At the HSE06 level, GaPSe2S2 [No. 16] shows a calculated band gap of 2.6 eV.